Computed values

At the r2SCAN+rVV10 level, atomic Cl on F/Si(100)-(2×1) with a single F bonded to every dimer atom (coverage of 0.85 nm⁻²) (remark: a bond of the surface opens) shows a change in vacuum level on adsorption of -0.13 eV and an adsorbate spin magnetic moment from Hirshfeld partitioning (absolute value) of 0.09 μB.

According to r2SCAN+rVV10, Si2H6/freestanding 1L-MoS2 with V_S in the top S plane at a concentration of 1 per 16 sites of that plane (undissociated, 0.72 molecules/nm²) (remark: at best metastable, as a reacted form is lower in r2SCAN+rVV10) has a change in vacuum level on adsorption of 0.00 eV.